Simulation summary

Task: estimate the optB88-vdW//rev-vdW-DF2 result for the reaction Ni(CH3C(CH2)CH3)Cl* → NiCl* + CH3C(CH2)CH3* on Al-terminated NiAl(100) (remark: this method puts whole depositions too far uphill; a bond is so stretched that an adsorbate may be little more than its pieces).
Answer: reaction energy (each species adsorbed separately) -0.26 eV

Task: estimate the r2SCAN+rVV10//rev-vdW-DF2 result for the reaction Ti(CH3)Cl3* + AlH3* → Ti(CH3)Cl2* + AlH3Cl* on Al-terminated Al3Ti(110) (remark: this method puts whole depositions too far uphill; may include the slab's own magnetism).
Answer: reaction energy (each species adsorbed separately) 0.10 eV

Task: estimate the RPBE//r2SCAN+rVV10 result for the etch step (*C)2(*CH)CH + F2(g) → (*C)(*CH)CHF + *CF (F2 breaking the C-C back bond) on C(100)-(2×1):H diamond, singly H-terminated dimer atoms (1.01 nm² cell) (remark: not checked against measurements; other bonds change too).
Answer: reaction energy (from the separated reactants to the product) 1.63 eV

Task: estimate the optB88-vdW//rev-vdW-DF2 result for the reaction Hf(NH)F2* → HfNF2* + H* on Hf/N-terminated HfN(100) (remark: this method puts whole depositions too far uphill).
Answer: reaction energy (each species adsorbed separately) 0.02 eV

Task: estimate the PBE0-D3(BJ) on r2SCAN+rVV10 geometries result for the reaction Ge-O + CH3OH → Ge-OCH3 + H-O of one molecule with one Ge-O bond in glassy GeO2 (lowest found in a search over such bonds) (remark: the same calculation in r2SCAN+rVV10 missed its lab check on reaction energies; a learned potential made the glass; the attacked bond doesn't fully break).
Answer: reaction energy (from the free gas and the empty glass, negative if favourable) -0.62 eV

Task: estimate the rev-vdW-DF2 on r2SCAN+rVV10 geometries result for the reaction Si-N + HBr → Si-Br + H-N of one molecule with one Si-N bond in Si-rich a-SiN:H with 13 at.% H (Si52N56H16 model) (at one 1.75 Å bond picked as typical, with the attacked Si bonded to 1 H and 3 N, and the leaving N to 3 Si at angles of 108° and 133° to the bond) (remark: the same calculation in r2SCAN+rVV10 missed its lab check on reaction energies; the glass is a bond-switching model).
Answer: reaction energy (from the free gas and the empty glass, negative if favourable) 0.47 eV

Q: What does PBE0-D3(BJ) on r2SCAN+rVV10 geometries give for the reaction Ti-O + HF → Ti-F + H-O of one molecule with one Ti-O bond in amorphous SrTiO3 (at one 1.8 Å bond picked for a low transition state, with the attacked Ti bonded to 5 O, and the leaving O to 1 Ti and 3 Sr at angles of 100°, 100° and 106° to the bond) (remark: the same calculation in r2SCAN+rVV10 missed its lab check on reaction energies; a learned potential made the glass; other bonds change too; the search is unsure in glasses with a metal; the molecule falls apart with no barrier; the attacked bond doesn't fully break)?
A: The reaction energy (from the free gas and the empty glass, negative if favourable) is -1.66 eV.

Q: What does rev-vdW-DF2 give for CH3OH* → CH2OH* + H* on Ru(0001) already carrying 5.9 × 10¹⁴ C2H5/cm² (1.02 nm² cell) (remark: not checked against measurements)?
A: The reaction energy (each species adsorbed separately) is 0.21 eV.

Task: estimate the rev-vdW-DF2//r2SCAN+rVV10 result for the etch step Cl2(g) → Cl (on 2 Au) + Cl (on 3 Au) (Cl2 breaking its Cl-Cl bond) on clean Au(111) surface (1.16 nm² cell) (remark: not checked against measurements).
Answer: reaction energy (from the separated reactants to the product) -2.13 eV

Q: What does HSE06-D3(BJ)//r2SCAN+rVV10 with a CCSD(T) cluster correction give for the reaction O-SiH(NMe2)2* + OH → O-SiH(NMe2)(NMeCH2)* + H2O (hydrogen abstraction by a radical; following O-H* + SiH(NMe2)3 → O-SiH(NMe2)2* + HNMe2; the grafted Si is bonded to one O of the surface) on OH-terminated α-cristobalite SiO2(101) with 4.9 OH nm⁻² as single silanols (1.63 nm² cell) (remark: not checked against measurements)?
A: The reaction energy (from the separated reactants to the separated products) is -1.07 eV, the reaction energy (from the separated reactants to the adsorbed products, before desorption) is -1.77 eV and the desorption energy of the gaseous product is 0.70 eV.

Q: What does r2SCAN+rVV10//rev-vdW-DF2 give for cyclo[CH(SiH)CHCHCHCH]* → Cp(ads) + SiH* on the Si-terminated (110) surface of Mo5Si3 (remark: not checked against measurements)?
A: The reaction energy (each species adsorbed separately) is 0.31 eV.

Task: estimate the rev-vdW-DF2 result for SiCl2CH2CHCH2* dissociation to SiClCH2CHCH2* + Cl* on the CoSi2(110) surface exposing both Co and Si (remark: not checked against measurements; the surface itself rearranges).
Answer: reaction energy (each species adsorbed separately) 0.09 eV

Q: What does r2SCAN+rVV10//rev-vdW-DF2 give for the reaction CH2CC* → CHCC* + H* on Si/Ti-terminated Ti5Si3(0001) (remark: not checked against measurements; run without spin, with rev-vdW-DF2's change with spin added; the program warned about an electronic state)?
A: The reaction energy (each species adsorbed separately) is -1.26 eV.

Task: estimate the RPBE//rev-vdW-DF2 result for the reaction SiBrI3* → SiI3* + Br* on Mo/Si-terminated tetragonal MoSi2(110) (remark: not checked against measurements).
Answer: reaction energy (each species adsorbed separately) -0.70 eV

Q: What does optB88-vdW//rev-vdW-DF2 give for *N2H4 → *NH2NH + *H on Ir(211) predosed with fluorine to 12.8 atoms nm⁻² (1.09 nm² cell) (remark: not checked against measurements; the layer rearranges into a higher form than its reference, and a lower one may exist)?
A: The reaction energy (each species adsorbed separately) is 1.00 eV.

Q: What does rev-vdW-DF2 give for the reaction MoO(acac)2* → MoO(acac)* + acac* on Mo(111) (acac: acetylacetonate) (remark: this method puts whole depositions too far uphill)?
A: The reaction energy (each species adsorbed separately) is -0.48 eV.

Task: estimate the RPBE//rev-vdW-DF2 result for the reaction Al(C2H5)(hfac)* → Al(hfac)* + C2H5* on Al/Cu-terminated θ-CuAl2(101) (hfac: hexafluoroacetylacetonate) (remark: this method puts whole depositions too far uphill).
Answer: reaction energy (each species adsorbed separately) 0.45 eV

Task: estimate the r2SCAN+rVV10 result for the etch step (*GeF)(*Si)2SiF + F2(g) → (*GeF)(*Si)SiF2 + *SiF (F2 breaking the Si-Si back bond) on F-terminated Si0.5Ge0.5(100)-(2×1) with one F per dimer atom (at the Si that starts bonded to F at 1.59, Si at 2.35, Si at 2.35 and Ge at 2.47 Å, whose 2.35 Å bond breaks, 1.22 nm² cell) (remark: not checked against measurements; one random arrangement of the alloy).
Answer: reaction energy (from the separated reactants to the product) -7.37 eV

Task: estimate the RPBE//rev-vdW-DF2 result for the WO(OH)Cl2 + H → WOCl2 + H2O reaction with all species adsorbed on W(110) (remark: this method puts whole depositions too far uphill).
Answer: reaction energy (each species adsorbed separately) 1.07 eV

Task: estimate the RPBE//r2SCAN+rVV10 result for the ligand transfer F* + TaCl5 → Cl* + TaFCl4, which hands Cl to a top Al atom (originally bonded to 3 O and 3 F) on fluorinated α-Al2O3 (0001) surface with an F coverage of 15.3 nm⁻² (1.37 nm² cell) (remark: not checked against measurements; a surface atom is also pulled from its site).
Answer: reaction energy (from the separated reactants to the adsorbed products, before desorption) 2.20 eV

Task: estimate the rev-vdW-DF2 result for the surface reaction CH3OH* → CH2OH* + H* on the (211) face of rhodium at an initial methylcyclopentadienyl (MeCp) coverage of 1.7 nm⁻² (1.78 nm² cell) (remark: not checked against measurements; the layer has a lower arrangement that the search missed).
Answer: reaction energy (each species adsorbed separately) -0.34 eV

Task: estimate the r2SCAN+rVV10 result for the reaction Si2H5* → SiH(SiH3)* + H* (decomposition of an adsorbed fragment; the group's H moves to a surface Ge atom that is bonded to its site, and its Si atom bonds to a surface Ge atom that is bonded to its site) at neighbouring atoms of two dimers in one row (Ge-Si2H5 and Ge-H) on (001)-(2×1) surface of Ge, clean away from the reaction site (2.56 nm² cell) (remark: not checked against measurements).
Answer: reaction energy (to the product, at the best site found) -0.10 eV

Q: What does PBE0-D3(BJ) on r2SCAN+rVV10 geometries give for the reaction Se-Se + HF → Se-F + H-Se of one molecule with one Se-Se bond in glassy As2Se3 (mean over 3 typical bonds) (remark: the same calculation in r2SCAN+rVV10 missed its lab check on reaction energies; a learned potential made the glass; many such bonds gave no path; at some sites the attacked bond doesn't fully break)?
A: The reaction energy (from the free gas and the empty glass, negative if favourable) is 1.49 eV.

Task: estimate the r2SCAN+rVV10 result for the reaction Ge-Se + HF → Ge-F + H-Se of one molecule with one Ge-Se bond in glassy GeSe (mean over 3 typical bonds) (remark: this method missed its lab check on reaction energies; a learned potential made the glass; many such bonds gave no path; at some sites the attacked bond doesn't fully break).
Answer: reaction energy (from the free gas and the empty glass, negative if favourable) 0.57 eV

Task: estimate the RPBE//rev-vdW-DF2 result for hydrogen transfer from adsorbed NH2 to the Si-terminated HfSi(210) surface (b < c < a setting) to form adsorbed NH (remark: not checked against measurements).
Answer: reaction energy (each species adsorbed separately) -0.35 eV

Task: estimate the rev-vdW-DF2 result for the reaction MeCpH* → (MeCp)* + H* on Al-terminated D023-ZrAl3(110) (MeCpH: 1-methylcyclopentadiene) (remark: not checked against measurements).
Answer: reaction energy (each species adsorbed separately) -0.31 eV

Task: estimate the r2SCAN+rVV10 result for the etch step *Ti + *OH + HCl(g) → *Ti-Cl + H2O(g) (HCl turning OH into H2O) on hydroxylated anatase TiO2(001), with 4.7 terminal OH per nm² (1.28 nm² cell) (remark: not checked against measurements; other bonds change too).
Answer: reaction energy (from the separated reactants to the separated products, at the best site found) -0.06 eV

Q: What does optB88-vdW//rev-vdW-DF2 give for the reaction PH2* → PH* + H* on Al/Ru-terminated RuAl(110) (remark: not checked against measurements)?
A: The reaction energy (each species adsorbed separately) is -0.29 eV.

Q: What does HSE06-D3(BJ)//r2SCAN+rVV10 give for the ligand transfer F* + TiCl4 → Cl* + TiFCl3, which hands Cl to a top Zr atom (originally bonded to 5 F and 3 O; already with 1 Cl in place of as many F) on fluorinated m-ZrO2(-111) with 18.0 F/nm² (1.33 nm² cell) (remark: not checked against measurements; the ligand ends on another atom; the starting surface has a lower form; the surface is metastable, as it has a lower form)?
A: The reaction energy (from the most strongly bound state found to the separated products) is 1.30 eV.

Task: estimate the RPBE//rev-vdW-DF2 result for CH3CH(CH3)N* → CH3C(CH3)N* + H* on η2-CuAl(001) (Al/Cu-terminated, axis convention b < c < a) (remark: not checked against measurements).
Answer: reaction energy (each species adsorbed separately) -0.44 eV

Task: estimate the RPBE//rev-vdW-DF2 result for the ligand-dissociation step Al(acac)(CH3)* → Al(acac)* + CH3* over Pt(111) (acac: acetylacetonate) (remark: this method puts whole depositions too far uphill).
Answer: reaction energy (each species adsorbed separately) -0.54 eV

Q: What does optB88-vdW//rev-vdW-DF2 give for splitting of chemisorbed AlH(CH3)2Cl into adsorbed AlH(CH3)2 and a chlorine adatom on Al-terminated Ni2Al3(10-11) (remark: this method puts whole depositions too far uphill)?
A: The reaction energy (each species adsorbed separately) is -0.15 eV.